DFT results

At the MS-PBEl level, Zr4CuZnGa2 (R-3m) shows a near-Fermi-level density of states (DOS, window half-width ≈ 0.4 eV) of 0.659 states/eV per atom.